Calculated properties

crystal; space group; system; method; result
InAl2P3; #36; temperature: 300; DFT (r2SCAN); "max. principal κL (300 K, BTE, r2SCAN) 28.72 W m-1 K-1; Tr(κL)/3 of the isotopically pure material at 300 K (BTE, r2SCAN functional) 27.38 W m-1 K-1; relative weight of four-phonon processes in the scattering of heat-conducting phonons at 300 K (r2SCAN Boltzmann transport) 6.0 %; MFP below which phonons contribute 50% of κ_lat at 300 K (r²SCAN, BTE) 680.9 nm; aa component of the lattice thermal conductivity tensor at 300 K (BTE with r2SCAN force constants) 26.21 W m-1 K-1; phonon thermal conductivity along b at 300 K from r²SCAN Boltzmann transport calculations 27.05 W m-1 K-1"
MgGeTeO6; #163; -; DFT (r2SCAN); "max. principal κL (300 K, BTE, r2SCAN) 14.61 W m-1 K-1; r2SCAN isotope effect P = (κ_pure − κ_nat)/κ_nat on the lattice thermal conductivity at 300 K 3.41 %"